DFT results

step RuH$_2$(PF$_3$)$_4$* + H* → RuH(PF$_3$)$_4$* + H$_2$* on RuAl(100) with Al termination
functional: r²SCAN+rVV10//rev-vdW-DF2
remark: this method puts whole depositions too far uphill
reaction energy with each species adsorbed separately: -0.68 eV